First-principles data

Compound & Space group & Theory & Electron effective mass m* [mₑ] \\
\hline
PdPO₄·H₂O & C2/c, monoclinic & r²SCAN & 4.40 \\
Ca2Cu(AsO4)2·2H2O & P21/c & r²SCAN & 16.00 \\
RbMgCrF₆ & Imma, orthorhombic & r2SCAN+U & 2.60 \\
Rb₂LiVO₄ & Cmc2₁, orthorhombic & r²SCAN & 9.30 \\
Ca₂FeAlO₅ & Pnma, orthorhombic & r2SCAN+U & 42.00 \\
KBeAs & P6̄m2, hexagonal & r²SCAN & 0.52 \\
Pb2PaBr8 & C2/m & r2SCAN+rVV10 & 34.00 \\
Na₂Cr₂TiS₆ & C2/m, monoclinic & r²SCAN & 3.60 \\